| Crystal | Space group | Case | Functional | Remark | Result |
|---|---|---|---|---|---|
| rhombohedral V2O3 | - | S incorporated on the O sublattice, 1 out of 24 | r2SCAN | doubtful: the cells may be in different spin or electronic states, so their differences needn't come from the stated change | lattice constant a 5.002 Å; lattice constant c 14.14 Å; mean distance from the doped site to its 4 nearest neighbours 2.229 Å; change in volume per atom 1.871 % |
| HfIr3B4 | P63/m | neutral B-on-Ir antisite, 32-atom cell, from the pure elements | HSE06 | doubtful: it includes the strain energy of another functional's geometry | formation energy 3.2 eV |
| BeAg2SnS4 | I-42m | - | HISS | - | computed band gap 2.0 eV |
| NiAs-type TiS | - | Se incorporated on the S sublattice, 1 out of 18 | HSE06 | - | density of states within about 0.4 eV of the Fermi level 0.376 states/eV per atom |
| monoclinic Ga2V2O7 (gallium vanadium oxide) | C2/m | (110) face, 14.6 Å thick film | PBEsol | - | surface energy 0.9 J/m² |
| Zr5SnSb2 | C2/c | neutral H interstitial, 32-atom cell, from the pure elements | r2SCAN | - | formation energy -0.1 eV |
| hexagonal BaPdO3 (barium palladium oxide) | P6_3mc | (11-20) face, 5.7 Å thick film | HISS | - | computed smallest direct gap 4.230 eV |
| Ni3Si4 | C2/m | (010) surface, 7.2 Å film | MS1 | - | density of states within about 0.2 eV of the Fermi level 0.499 states/eV per atom |